Computed values

r²SCAN gives Mg14AgSb (P-6m2) a volume of 21.8 Å³/atom.
GGA-PBE predicts that O4 Si1 Sn1 (Cmmm, No. 65) ((010) in-plane biaxial strain of +1.5%) has a volume of 10.5 Å³/atom.